Computed values

[GGA-PBEsol] hexagonal V3Mn3Pb2 (#187): magnetic moment = 0.3 μB/atom
[GGA-PBE] MnPtPdNi (Pmmm): magnetic moment = 1.1 μB/atom